Computed values

Compound & System & Theory & Remark & Si 2p3/2 binding energy (referenced to the vacuum level of the adsorbate-free surface, calibrated to one measured line) [eV] & Si 2p3/2 binding energy shift relative to the substrate peak [eV] \\
\hline
Si(100)-(2×1), with one F on each dimer atom & Si atom (in H8NSi3; bonded to 3 H and N; one of 2 alike) of reacted trisilylamine (split into FH8NSi3 (with F from the slab, with no bond to the surface) and H (on Si)), coverage 0.85 per nm² & HSE06 ΔSCF on r2SCAN+rVV10 geometries & its lab check passed, but had no case like this; other products may be lower & 106.88 & 1.16 \\